Simulation summary

| formula | symmetry | method | calculated E_g [eV] |
|---|---|---|---|
| CsRbAgF4 | Cmcm | HSE06 hybrid DFT | 0.24 |
| Na3Hg2IrO6 | C2/m, monoclinic | r2SCAN meta-GGA | 0.00 |